DFT results

MgMn₂AsO₄ in C2/c, monoclinic was studied in HSE06, where its calculated bandgap energy equals 0.12 eV.
Cs₂SiB₄S₉ in C2, monoclinic was studied in HSE06, where its calculated bandgap energy equals 3.34 eV.